According to PBE, a neutral vacant Pd site (VPd) in CoPdO2 delafossite (periodic cell with 28 atoms) (remark: doubtful) has a DOS within ~0.4 eV of EF of 0.454 states/eV per atom.

At the HSE06+D3(BJ) level, cuprite-type Ag2O(111) (10.9 Å slab) shows an electron affinity χ of 4.07 eV.

According to MACE-MPA-0 (machine-learned potential), Ni5Pd2CoSi8 (space group Pm) has a formation energy of -0.51 eV per atom.

At the r2SCAN level, a substitutional As impurity at the Ge site (AsGe) (site 1 of 5) in Ge5Si9 (space group R3m) (substituted fraction x = 1/15) shows a computed widest DOS gap near the Fermi level EF of 0.674 eV and a computed highest occupied to lowest unoccupied eigenvalue gap of 0.000 eV.